Computed values

1. Y2NiGe3 (space group P6/mmm), Zn substituting for Ni, 1 in 4: LDA (remark: doubtful: it includes the strain energy of another functional's geometry) substitutional energy 1.12 eV
2. Ge2Sb2Se5 (space group P-3m1), freestanding sheet, 1-layer-thick film: r²SCAN IP 5.28 eV
3. Sc-Zr-Co-Zn compound ScZrCoZn (space group F-43m): MACE-MPA-0 (machine-learned potential) formation energy per atom -0.27 eV/atom
4. SrCaAg3 (space group Cmcm): HSE06 calculated band gap 0.00 eV